CuNb3 (space group Pm-3n); GGA-PBEsol; calculated band gap 0.00 eV
Cr4Ta3 (space group I4/mmm), on the lattice of Ta3Nb4; MACE-MPA-0 (machine-learned potential); shear modulus (Hill average) 30.68 GPa; Young's modulus (Hill average) 56.89 GPa; elastic constant C11 66.85 GPa; elastic constant C12 -26.68 GPa; elastic constant C13 -4.42 GPa; elastic constant C33 97.24 GPa
O12Sc6W (space group R-3), -2% uniaxial strain along [1-100]; SCAN0; calculated smallest direct gap 5.857 eV
Br2Sr2Te (space group R-3m); MACE-MPA-0+D3(BJ) (machine-learned potential); elastic constant C44 5.05 GPa; Poisson's ratio (Hill average) 0.285